formula & space group & case & method & result \\
\hline
CdBeSe2 & Cm & on the lattice of MgBeSe2 & DFT-HSE06 & computed bandgap energy 2.67 eV \\
NaRuO3 & No. 167 & - & CHGNet 0.3.0 (machine-learned potential) & V/N 11.1 Å3/atom \\
Pd8Zn & No. 139 & - & DFT-PBEsol & bulk modulus B_0 197 GPa \\
In2ZrF6 & No. 12 & uniaxial strain ε = +2% along [100] & DFT-PBEsol & lowest optical phonon frequency at Γ (imaginary shown as negative) 37.60 cm-1; orientationally averaged electronic relative permittivity ε_r,∞ 3.307; n_avg (long-wavelength limit, mean over directions) 1.818 \\
AgPtCuAl & No. 47 & - & optB88-vdW & V/N 15.0 Å3/atom \\
Na2AgI3 & Immm & - & SevenNet-l3i5+D3(BJ) (machine-learned potential) & ΔH_f -1.13 eV/atom \\
Ag8CuNi & No. 65 & -3% equibiaxial strain in (001) & DFT-r2SCAN & lowest optical phonon frequency at Γ (imaginary shown as negative) 66.76 cm-1 \\
β-ZrSi & Cmcm & +1.2% uniaxial strain along [010] & DFT-PBEsol & electronic density of states near the Fermi level (within about 0.2 eV) 0.281 states/eV per atom; average v_F 5.031 10⁵ m/s; energy difference ΔE with respect to the unstrained lattice 2.398 meV atom⁻¹; stress along the uniaxial loading direction (positive for tension) 3.690 GPa \\